[r²SCAN] metallic rhodium (Fm-3m, No. 225), cleavage fracture on a (111) plane decorated with Au_Rh substitutional defects, Γ_Au = 4.0 nm⁻² (1 per 4 primitive 2D cells), cell charge q = 0, cleaved between atomic planes spaced by 2.19 Å (remark: this method missed its lab check; r2SCAN probably overstates the clean faces' magnetism): segregation energy per Au atom from the bulk to the relaxed fracture surface (negative for an embrittler) = -1.09 eV, relative change in relaxed cleavage energy compared with the pristine crystal = -15.4 %